[LAK on r2SCAN geometries] Al-substituted cubic ZnS (F-43m) ([Al] = 1.6×10²¹ cm⁻³, 6.25% of Zn sites), neutral dopants in a periodic supercell, undoped r2SCAN lattice parameters, without SOC (remark: not checked against measurements; the Fermi level is uncertain; the sampled k-points may miss some valleys): Fermi level relative to the conduction band minimum = 1.048 eV
[TASK on r2SCAN geometries] AlSb:Te (F-43m, N_Te = 5.4×10²⁰ cm⁻³, 3.12% of Sb sites), periodic dopant array, charge state q = 0, cell fixed to the undoped r2SCAN+rVV10 lattice, no SOC (remark: not checked against measurements): Fermi energy measured from the bottom of the conduction band for rigid filling of the undoped host bands with as many electrons = 0.186 eV, rigid-band density of states at the Fermi level of the undoped host at the same electron concentration = 4.4e+21 per eV per cm³
[HSE06 on r2SCAN geometries] MgZnO2(Pmc21):H_O 3.12%, 1.3×10²¹ cm⁻³, ordered alloy, periodic array of neutral dopants, site beside 2 Mg and 2 Zn, at the undoped r2SCAN lattice, site symmetry m, no spin-orbit coupling (remark: not checked against measurements; another form is close in energy, and other methods may prefer it): Fermi energy measured from the bottom of the conduction band in the dopant-free host with as many added electrons and a uniform neutralizing background = 1.144 eV
[LAK on r2SCAN geometries] Cl_S-doped wurtzite CdS (P63mc, 1.39% of S sites, 2.8×10²⁰ cm⁻³), periodic dopant array, charge state q = 0, cell fixed to the undoped r2SCAN+rVV10 lattice, no SOC (remark: not checked against measurements): Fermi energy measured from the bottom of the conduction band in the dopant-free host with as many added electrons and a uniform neutralizing background = 0.625 eV
[TASK on r2SCAN geometries] BAs (F-43m) with S on 6.25% of the As sites (2.3×10²¹ cm⁻³), periodic array of neutral dopants, at the undoped r2SCAN lattice, no spin-orbit coupling (remark: not checked against measurements; the Fermi level is uncertain): Fermi level relative to the conduction band minimum = 0.441 eV
[LAK on r2SCAN geometries] MgZnO2 (Pmc21) with H on 6.25% of the O sites (2.6×10²¹ cm⁻³), ordered alloy, periodic array of neutral dopants, site beside 2 Mg and 2 Zn, at the undoped r2SCAN lattice, site symmetry m, no spin-orbit coupling (remark: not checked against measurements; another form is close in energy, and other methods may prefer it; the Fermi level is uncertain): Fermi level relative to the conduction band minimum = 1.050 eV